SiMe2(NMe2)2 adsorbed on β-Si3N4(0001) with 6.0 OH and 6.0 NH per nm², coverage 0.67 per nm², intact by r2SCAN+rVV10 (remark: the surface is metastable, as it has a lower form) => net Bader charge on the adsorbate 0.14 e, vacuum level shift on adsorption -0.89 eV
BH₂ adsorbed on the Rh (111) facet by rev-vdW-DF2 => net Bader charge on the adsorbate 0.13 e, work function change on adsorption (one adsorbate per 1.01 nm²) -0.02 eV, highest harmonic wavenumber of the adsorbate 2500 cm-1
Si(nPr)Cl3 adsorbed on W(110), with half a layer of O in threefold hollows (2×1), coverage 0.88 per nm², intact by r2SCAN+rVV10 (remark: at best metastable, as a reacted form is lower in r2SCAN+rVV10) => net Bader charge on the adsorbate 0.00 e, work function change on adsorption -0.34 eV
NiCp2 adsorbed on bare Si(100), with buckled dimers (p(2×2)), coverage 0.85 per nm², intact by r2SCAN+rVV10 (remark: partly dissociated, with a bond stretched by over 18%) => net Bader charge on the adsorbate -0.69 e, vacuum level shift on adsorption -0.85 eV, magnitude of the adsorbate's Hirshfeld spin moment 0.02 μB
SiHMe3 adsorbed on α-cristobalite SiO2(101) with 4.9 Si-CH3 per nm², coverage 0.61 per nm², intact by r2SCAN+rVV10 => net Bader charge on the adsorbate 0.01 e, vacuum level shift on adsorption -0.06 eV
TaNF(ads) on nitrogen-terminated ε-TaN(101̄1) by rev-vdW-DF2 => net Bader charge on the adsorbate 0.08 e, work function change on adsorption (one adsorbate per 1.12 nm²) 0.33 eV, highest harmonic wavenumber of the adsorbate 682 cm-1
AlMeCl2 adsorbed on TiN(111), with a full layer of NH in the places of the next N, coverage 1.08 per nm², intact by r2SCAN+rVV10 (remark: an idealized termination) => net Bader charge on the adsorbate 0.02 e, work function change on adsorption 2.15 eV
BHOC(CH₃)(CHC(CH₃)(O))* on Ir(211) by rev-vdW-DF2 => net Bader charge on the adsorbate 0.00 e, work function change on adsorption (one adsorbate per 1.09 nm²) -0.94 eV, highest harmonic wavenumber of the adsorbate 3062 cm-1
CH₃C(CH₃)N adsorbed on the Al-terminated θ-CuAl₂(001) surface by rev-vdW-DF2 => net Bader charge on the adsorbate -2.06 e, work function change on adsorption (one adsorbate per 1.46 nm²) -0.01 eV, highest harmonic wavenumber of the adsorbate 2990 cm-1
SiH(NMe2)3 adsorbed on bare amorphous InGaZnO4, coverage 0.86 per nm², intact by r2SCAN+rVV10 (remark: one small patch, and a learned potential made the glass; at best metastable, as a reacted form is lower in r2SCAN+rVV10; a bond of the surface opens) => net Bader charge on the adsorbate 0.39 e, vacuum level shift on adsorption -1.21 eV
Ru(C₂H₅)(CO)₂ adsorbed on the Ru (0001) facet by rev-vdW-DF2 => net Bader charge on the adsorbate -0.35 e, work function change on adsorption (one adsorbate per 1.02 nm²) -0.38 eV, highest harmonic wavenumber of the adsorbate 3071 cm-1
Si-terminated hexagonal MoSi₂(101̄1) with adsorbed Mo(OH)Cl₄ by rev-vdW-DF2 (remark: the surface itself rearranges) => net Bader charge on the adsorbate -1.88 e, work function change on adsorption (one adsorbate per 1.07 nm²) 0.23 eV, highest harmonic wavenumber of the adsorbate 3460 cm-1